Si(100)-(2×1) with the dangling bond of every dimer atom saturated by one H, F atom (bonded to Si of the surface; one of 3 alike) of reacted ClF3 (split into Cl (on Si) and 3 × F (on Si)), surface coverage 0.85 nm⁻² by HSE06 ΔSCF on r2SCAN+rVV10 geometries (remark: not checked against measurements; other products may be lower) -> F 1s core-level shift vs. the mean of the 3 F atoms bonded to Cl in gas-phase ClF3 -2.52 eV